We ran HSE06 on a Hf atom (bonded to 6 O at 2.04 to 2.24 Å; 3.4 Å from the defect's centre; at the interface) at an O vacancy with added N (charge +3; spin moment 2 μB; 0.1 Å into the amorphous HfO2 from the interface) in a stack of amorphous HfO2/amorphous InGa3Zn2O8 heterostructure (remark: one small model of the interface; includes a wider rearrangement of the stack; atoms move off their sites) and found that its ground-state IAO charge of Hf is 1.60 e. When a Hf atom (bonded to 4 O at 1.95 to 2.24 Å and 1 Hf at 3.16 Å; 1.7 Å from the defect's centre; 1.0 Å into the monoclinic HfO2 from the interface) at an O vacancy (charge -1; spin moment 1 μB; 0.8 Å into the monoclinic HfO2 from the interface) in a stack of HfO2 (monoclinic, (001) orientation) on SiO2 (amorphous) is calculated with HSE06 (remark: one small model of the interface), the ground-state IAO charge of Hf is 1.17 e. We ran HSE06 on a Hf atom (bonded to 6 O at 1.98 to 2.41 Å and 2 F at 2.09 to 2.35 Å; bonded to the added F; 1.4 Å into the orthorhombic Hf0.5Zr0.5O2 from the interface) at an O vacancy with added 2 F (charge +2; 0.3 Å into the orthorhombic Hf0.5Zr0.5O2 from the interface) in a stack of orthorhombic Hf0.5Zr0.5O2(100) on amorphous SiO2 (remark: one small model of the interface; the alloy is an ordered stand-in; the defect has rebonded away from its first site) and found that its ground-state IAO charge of Hf is 1.64 e. When a Hf atom (bonded to 7 O at 2.07 to 2.30 Å; 4.0 Å into the amorphous HfO2 from the SiO2/HfO2 interface nearest the channel's upper face) in a stack of HfO2 on SiO2/Si(001) is calculated with HSE06 (remark: one small model of the interface), the ground-state IAO charge of Hf is 1.55 e. When a Hf atom (bonded to 5 O at 2.03 to 2.22 Å and 1 N at 2.34 Å; bonded to the added N; 0.4 Å into the amorphous HfO2 from the interface) at an O vacancy with added N (charge +1; 0.2 Å into the amorphous HfO2 from the interface) in a stack of amorphous HfO2/amorphous InGaZn4O7 heterostructure is calculated with HSE06 (remark: one small model of the interface), the ground-state IAO charge of Hf is 1.46 e. We ran HSE06 on a Hf atom (bonded to 8 O at 2.09 to 2.75 Å; 1.8 Å from the defect's centre; 1.2 Å into the amorphous HfO2 from the interface) at an O vacancy (charge +2; 1.9 Å into the amorphous HfO2 from the interface) in a stack of amorphous HfO2 on amorphous InGaZnO4 (remark: one small model of the interface; includes a wider rearrangement of the stack; atoms move off their sites; the defect has rebonded away from its first site) and found that its ground-state IAO charge of Hf is 1.58 e.